First-principles data

Ti₂NbRuAl₄ intermetallic (Pmmm, #47), substitutional Ta impurity at the Nb site, 1 in 4 by DFT-r2SCAN -> ΔE_sub 0.24 eV
ordered Hf₀.₂₅Zr₀.₇₅Sb₀.₅As₀.₅ (P3m1, #156), substitutional Zn impurity at the As site (next to 6 Zr), 1 in 8 by r2SCAN+SOC -> ΔE_sub 2.79 eV